First-principles data

Ra2NiPtO6 [P-3m1] was studied in r²SCAN+U, where its net moment equals 0.00 μB per atom. Within r²SCAN+rVV10, Zn$_{5}$TeS$_{6}$ [P4$_{2}$/mmc] is found to have a net moment of 0.00 μB per atom. Within r2SCAN, LiMoN$_{2}$ [R3m] (remark: the magnetic order is undecided) is found to have a net moment of 0.08 μB per atom. Within r2SCAN, tetragonal BiAlTa₆ [I4/mmm] is found to have a net moment of 0.00 μB per atom.